First-principles data

formula  space group  case  experiment  theory  remark  energy of formation [eV/atom]
SnSb2Se2Te2  R3m, rhombohedral  -  -  PET-MAD-S 1.6 (machine-learned potential)  doubtful: it includes the strain energy of another functional's geometry  -0.24
CoPd3  Pm-3m, cubic  -  -  SevenNet-0 (machine-learned potential)  -  0.04
PdNi5  P2/m  -  -  MACE-MPA-0 (machine-learned potential)  -  0.04
Hf2TaTiSi8  Pm, monoclinic  -  -  DFT-LDA  doubtful: it includes the strain energy of another functional's geometry  -0.59
Ta2O5  Cm  -  Ta2O5 (β, orthorhombic): formation enthalpy -2047.3 kJ/mol  PBE+rVV10L  doubtful: it includes the strain energy of another functional's geometry  -2.84
Si4C  I-4m2, tetragonal  -  -  DFT-LDA  -  0.26
TlGa3Ge4Te4  Cm, monoclinic  nanosheet, 1L  -  PBE+D3(BJ)  -  -0.08
niobium hemicarbide  P-3m1, trigonal  -  Nb2C (phase not stated): formation enthalpy -185.8 kJ/mol (298 K)  GGA-PBE  -  -0.57